Relaxed structures from a DFT study of the reaction O-H* + O-SnCl3* → (O)2SnCl2* + HCl (later ligand exchange; following O-H* + SnCl4 → O-SnCl3* + HCl; the grafted Sn is bonded to one O and one OH of the surface) on hydroxylated rutile SnO2(110), with 4.7 terminal OH and 4.7 bridging OH per nm²

They can include metastable forms and reference structures, such as a clean host or a free molecule. Learned potentials proposed many of the starting structures, and made any amorphous part.

A slab (Cl2H22O108Sn49), relaxed in r2SCAN+rVV10 with the first 90 atoms held:
181
Lattice="11.7086 0 0 4.0184 10.9974 0 0 0 30" pbc="T T F"
H 0.828 0.143 6.003
H 3.453 1.976 6.006
H 6.062 3.806 6
H 8.692 5.643 6.003
H 11.317 7.475 6.007
H 13.927 9.304 6.001
O 2.922 1.295 6.444
O 5.537 3.125 6.444
O 8.164 4.962 6.444
O 10.786 6.794 6.445
O 13.402 8.622 6.445
O 4.319 10.459 6.444
H 6.565 1.755 6.693
H 9.187 3.588 6.692
H 11.807 5.422 6.694
H 2.718 7.256 6.695
H 5.341 9.089 6.694
H 7.963 10.921 6.693
O 7.095 1.01 7.107
O 9.716 2.843 7.107
O 12.337 4.676 7.109
O 3.249 6.51 7.108
O 5.871 8.343 7.108
O 8.492 10.176 7.108
O 9.669 0.12 8.24
O 12.29 1.953 8.241
O 3.202 3.786 8.242
O 5.824 5.619 8.24
O 8.445 7.452 8.241
O 11.066 9.284 8.242
Sn 2.659 1.777 8.392
Sn 5.279 3.61 8.392
Sn 7.901 5.443 8.391
Sn 10.522 7.275 8.392
Sn 13.143 9.109 8.392
Sn 4.056 10.942 8.392
Sn 8.5 1.793 8.464
Sn 11.122 3.626 8.466
Sn 2.034 5.459 8.466
Sn 4.655 7.292 8.465
Sn 7.277 9.125 8.466
Sn 9.898 10.958 8.466
O 4.719 1.633 8.638
O 7.339 3.466 8.635
O 9.961 5.299 8.638
O 12.582 7.132 8.639
O 3.494 8.965 8.635
O 6.116 10.798 8.637
O 7.262 0.776 9.745
O 9.883 2.609 9.745
O 12.504 4.442 9.746
O 3.417 6.274 9.745
O 6.038 8.107 9.745
O 8.659 9.94 9.746
O 11.658 0.071 10.449
O 2.571 1.904 10.45
O 5.192 3.738 10.449
O 7.813 5.571 10.449
O 10.434 7.403 10.45
O 13.055 9.236 10.45
Sn 1.314 0.911 11.747
O 5.114 1.058 11.712
Sn 3.936 2.744 11.747
O 7.735 2.891 11.712
Sn 6.556 4.577 11.747
O 10.356 4.724 11.713
Sn 9.178 6.41 11.747
O 12.977 6.557 11.713
Sn 11.799 8.243 11.747
O 3.89 8.39 11.713
Sn 14.42 10.076 11.748
O 6.511 10.223 11.714
Sn 7.173 0.905 11.802
Sn 9.794 2.737 11.802
Sn 12.415 4.57 11.802
Sn 3.328 6.403 11.802
Sn 5.949 8.236 11.802
Sn 8.57 10.069 11.803
O 9.226 0.759 11.857
O 11.847 2.592 11.857
O 2.76 4.425 11.857
O 5.381 6.258 11.858
O 8.002 8.091 11.858
O 10.623 9.924 11.857
O 2.657 1.782 13.054
O 5.278 3.615 13.054
O 7.899 5.448 13.054
O 10.52 7.281 13.055
O 13.141 9.114 13.055
O 4.054 10.947 13.054
O 7.122 0.978 13.847
O 9.747 2.809 13.848
O 5.895 8.307 13.846
O 8.52 10.145 13.846
O 12.367 4.641 13.851
O 3.275 6.473 13.85
O 9.639 0.162 15.046
O 12.265 1.998 15.048
O 3.177 3.83 15.048
O 5.795 5.664 15.045
O 8.419 7.499 15.039
O 11.038 9.33 15.04
Sn 11.693 0.021 15.099
Sn 2.608 1.853 15.1
Sn 5.229 3.685 15.099
Sn 7.849 5.521 15.1
Sn 10.471 7.352 15.102
Sn 7.242 9.178 15.143
Sn 13.091 9.181 15.101
Sn 5.847 0.013 15.153
O 4.666 1.697 15.191
Sn 8.466 1.846 15.152
O 7.288 3.534 15.19
Sn 11.088 3.682 15.161
O 9.907 5.366 15.188
Sn 13.708 5.511 15.164
O 12.528 7.197 15.191
Sn 4.617 7.343 15.157
O 3.443 9.031 15.189
O 6.063 10.863 15.192
O 9.833 2.674 16.446
O 5.998 8.18 16.443
O 8.606 10.013 16.45
O 7.204 0.854 16.453
O 12.453 4.52 16.461
O 3.36 6.358 16.462
O 11.606 0.144 17.155
O 2.527 1.974 17.159
O 5.144 3.807 17.154
O 7.756 5.661 17.154
O 10.381 7.486 17.159
O 12.999 9.299 17.156
O 10.296 4.777 18.222
O 3.861 8.472 18.245
O 5.056 1.122 18.291
O 7.684 2.953 18.256
O 12.934 6.618 18.296
O 6.466 10.289 18.281
Sn 1.278 0.962 18.426
Sn 3.9 2.806 18.438
Sn 6.526 4.627 18.431
Sn 9.153 6.45 18.437
Sn 14.378 10.121 18.428
Sn 7.125 0.98 18.512
Sn 9.743 2.808 18.501
Sn 12.36 4.643 18.53
Sn 3.275 6.478 18.53
Sn 5.894 8.299 18.489
Sn 11.766 8.286 18.454
Sn 8.531 10.143 18.499
O 11.82 2.627 18.649
O 5.353 6.296 18.647
O 9.199 0.8 18.651
O 2.728 4.469 18.655
O 7.976 8.131 18.705
O 10.6 9.969 18.663
O 2.673 1.76 19.797
O 5.309 3.581 19.791
O 7.926 5.406 19.785
O 10.552 7.229 19.79
O 13.179 9.073 19.792
O 4.066 10.921 19.794
H 3.194 1.052 20.247
H 5.837 2.841 20.213
H 8.453 4.667 20.213
H 11.075 6.464 20.21
H 13.716 8.319 20.208
H 4.552 10.188 20.243
O 9.491 3.3 20.447
O 11.975 5.094 20.449
O 6.885 1.472 20.459
O 2.984 6.986 20.452
O 5.644 8.658 20.472
O 8.27 10.493 20.482
H 11.394 4.418 20.832
H 3.821 7.274 20.843
H 6.399 0.78 20.927
H 8.981 2.619 20.907
Sn 7.177 9.256 21.525
Cl 8.365 7.553 22.508
Cl 6.234 10.597 23.151

A slab (Cl2H22O108Sn49), relaxed in r2SCAN+rVV10 with the first 90 atoms held:
181
Lattice="11.7086 0 0 4.0184 10.9974 0 0 0 30" pbc="T T F"
H 0.828 0.143 6.003
H 3.453 1.976 6.006
H 6.062 3.806 6
H 8.692 5.643 6.003
H 11.317 7.475 6.007
H 13.927 9.304 6.001
O 2.922 1.295 6.444
O 5.537 3.125 6.444
O 8.164 4.962 6.444
O 10.786 6.794 6.445
O 13.402 8.622 6.445
O 4.319 10.459 6.444
H 6.565 1.755 6.693
H 9.187 3.588 6.692
H 11.807 5.422 6.694
H 2.718 7.256 6.695
H 5.341 9.089 6.694
H 7.963 10.921 6.693
O 7.095 1.01 7.107
O 9.716 2.843 7.107
O 12.337 4.676 7.109
O 3.249 6.51 7.108
O 5.871 8.343 7.108
O 8.492 10.176 7.108
O 9.669 0.12 8.24
O 12.29 1.953 8.241
O 3.202 3.786 8.242
O 5.824 5.619 8.24
O 8.445 7.452 8.241
O 11.066 9.284 8.242
Sn 2.659 1.777 8.392
Sn 5.279 3.61 8.392
Sn 7.901 5.443 8.391
Sn 10.522 7.275 8.392
Sn 13.143 9.109 8.392
Sn 4.056 10.942 8.392
Sn 8.5 1.793 8.464
Sn 11.122 3.626 8.466
Sn 2.034 5.459 8.466
Sn 4.655 7.292 8.465
Sn 7.277 9.125 8.466
Sn 9.898 10.958 8.466
O 4.719 1.633 8.638
O 7.339 3.466 8.635
O 9.961 5.299 8.638
O 12.582 7.132 8.639
O 3.494 8.965 8.635
O 6.116 10.798 8.637
O 7.262 0.776 9.745
O 9.883 2.609 9.745
O 12.504 4.442 9.746
O 3.417 6.274 9.745
O 6.038 8.107 9.745
O 8.659 9.94 9.746
O 11.658 0.071 10.449
O 2.571 1.904 10.45
O 5.192 3.738 10.449
O 7.813 5.571 10.449
O 10.434 7.403 10.45
O 13.055 9.236 10.45
Sn 1.314 0.911 11.747
O 5.114 1.058 11.712
Sn 3.936 2.744 11.747
O 7.735 2.891 11.712
Sn 6.556 4.577 11.747
O 10.356 4.724 11.713
Sn 9.178 6.41 11.747
O 12.977 6.557 11.713
Sn 11.799 8.243 11.747
O 3.89 8.39 11.713
Sn 14.42 10.076 11.748
O 6.511 10.223 11.714
Sn 7.173 0.905 11.802
Sn 9.794 2.737 11.802
Sn 12.415 4.57 11.802
Sn 3.328 6.403 11.802
Sn 5.949 8.236 11.802
Sn 8.57 10.069 11.803
O 9.226 0.759 11.857
O 11.847 2.592 11.857
O 2.76 4.425 11.857
O 5.381 6.258 11.858
O 8.002 8.091 11.858
O 10.623 9.924 11.857
O 2.657 1.782 13.054
O 5.278 3.615 13.054
O 7.899 5.448 13.054
O 10.52 7.281 13.055
O 13.141 9.114 13.055
O 4.054 10.947 13.054
O 7.124 0.978 13.847
O 9.743 2.808 13.847
O 12.368 4.642 13.848
O 5.896 8.307 13.849
O 8.519 10.142 13.847
O 3.278 6.474 13.85
O 9.641 0.165 15.044
O 12.262 1.995 15.046
O 3.177 3.832 15.047
O 5.797 5.664 15.045
O 8.415 7.498 15.039
O 11.04 9.331 15.043
Sn 11.694 0.018 15.101
Sn 2.606 1.854 15.099
Sn 5.23 3.685 15.099
Sn 7.85 5.519 15.101
Sn 10.468 7.353 15.1
Sn 13.093 9.183 15.1
Sn 5.846 0.013 15.15
O 4.665 1.698 15.19
Sn 8.466 1.847 15.157
O 7.289 3.533 15.189
Sn 11.087 3.679 15.151
O 9.908 5.365 15.19
Sn 13.709 5.514 15.162
O 12.527 7.198 15.187
Sn 4.62 7.342 15.159
O 3.444 9.03 15.191
Sn 7.239 9.178 15.151
O 6.063 10.864 15.191
O 12.453 4.506 16.447
O 8.61 10.01 16.447
O 7.206 0.854 16.452
O 9.833 2.683 16.452
O 3.363 6.36 16.462
O 5.987 8.187 16.457
O 11.606 0.134 17.161
O 2.522 1.977 17.157
O 5.147 3.809 17.153
O 7.76 5.654 17.157
O 10.369 7.487 17.155
O 13.011 9.308 17.153
O 12.915 6.612 18.224
O 5.059 1.122 18.275
O 7.684 2.956 18.261
O 10.306 4.784 18.258
O 3.849 8.458 18.311
O 6.473 10.293 18.262
Sn 1.28 0.958 18.429
Sn 3.904 2.801 18.429
Sn 6.522 4.63 18.437
Sn 9.149 6.454 18.44
Sn 11.769 8.288 18.43
Sn 14.379 10.123 18.447
Sn 7.125 0.98 18.51
Sn 9.744 2.81 18.511
Sn 12.364 4.64 18.502
Sn 3.27 6.477 18.53
Sn 5.893 8.302 18.514
Sn 8.533 10.144 18.495
O 2.731 4.463 18.647
O 5.347 6.298 18.65
O 10.603 9.969 18.648
O 9.2 0.802 18.659
O 11.822 2.63 18.657
O 7.978 8.131 18.705
O 2.679 1.76 19.795
O 5.305 3.577 19.79
O 7.928 5.407 19.788
O 10.555 7.244 19.786
O 13.168 9.064 19.79
O 4.075 10.92 19.8
H 3.207 1.051 20.24
H 5.834 2.836 20.21
H 8.455 4.667 20.216
H 11.081 6.506 20.215
H 13.693 8.3 20.203
H 4.57 10.181 20.242
O 12.115 5.133 20.448
O 6.872 1.465 20.456
O 9.489 3.3 20.456
O 2.891 6.926 20.451
O 5.676 8.736 20.472
O 8.296 10.514 20.475
H 2.307 6.251 20.831
H 6.37 0.775 20.912
H 8.974 2.618 20.91
H 11.61 4.45 20.912
Sn 7.206 9.286 21.538
Cl 8.401 7.567 22.487
Cl 6.325 10.637 23.19
